DFT-PBEsol gives ThPdSiO [P4/nmm] a net magnetization of 0.00 μ_B/atom.